DFT results

Calculations on Be-doped polar orthorhombic HfO$_{2}$ (Pca2₁) with Be on 3.12% of cation sites and charge-compensating vacancies on 1.56% of O sites ((111) thin film, in-plane biaxial strain -2%, one Hf$_{31}$BeO$_{63}$ quasirandom supercell, homogeneous ferroelectric switching with the path passing through the tetragonal polymorph) with HSE06 on r2SCAN+rVV10 geometries (remark: not checked against measurements; the tetragonal structure is distorted) yield a switching barrier of 40.3 meV per formula unit.
With DFT-LDA, we obtain for Hf-substituted wurtzite Al$_{0.75}$Sc$_{0.25}$N (cation-site fraction 6.25%) with compensating cation vacancies (cation-site fraction 2.08%) ((0001) film, biaxial strain ε = -2%, one Al$_{32}$Sc$_{12}$Hf$_{3}$N$_{48}$ quasirandom cell, lowest-lying unconstrained +P to −P path found, 48 f.u.) (remark: not checked against measurements) a switching barrier of 70.4 meV per formula unit.
Calculations on polar orthorhombic (Pca21) HfO2 with Y on 6.25% of the cation sites and V on 6.25% of the cation sites (stress-free, one quasi-random Hf28Y2V2O64 cell, uniform polarization reversal through the tetragonal structure) with r2SCAN+rVV10 (remark: not checked against measurements; the tetragonal structure is distorted) yield a switching barrier of 25.3 meV per formula unit, an energy of the reversed state relative to the start, with the dopants left in place of -4.9 meV per formula unit and a spontaneous polarization (half the charge switched along c) of 44.3 μC/cm².